{"compound": "bare β-Si₃N₄ (0001) surface", "system": "surface N atom (bonded to 2 Si, and to As of the adsorbate; 0.3 Å below the adsorbate-free surface's top heavy atom) beside reacted AsH3 (split into AsH (on N and Si), H (on Si) and H (on N)), surface coverage 0.67 nm⁻²", "method": "r2SCAN ΔSCF on r2SCAN+rVV10 geometries", "remark": "its lab check passed, but had no case like this; the surface is metastable, as it has a lower form; other products may be lower", "binding energy E_b of the nitrogen 1s level with respect to the vacuum level of the surface without adsorbates (calibrated to one measured line) [eV]": 402.35, "ΔBE(N 1s) vs. the substrate peak [eV]": -0.29, "N 1s CLS in the initial-state approximation, relative to the substrate peak [eV]": -0.08, "N 1s core-level shift from the substrate line (final-state part only) [eV]": -0.21}
{"compound": "P on W's site in amorphous W64B20N16", "system": "mean over sites", "method": "PBEsol on r2SCAN geometries", "remark": "not checked against measurements; a learned potential made the glass", "E_sub (vs. bulk P and bulk W) [eV]": 0.47}